- MgO, interstitial S diffusion, charge state 0: r²SCAN migration barrier in all three dimensions 1.05 eV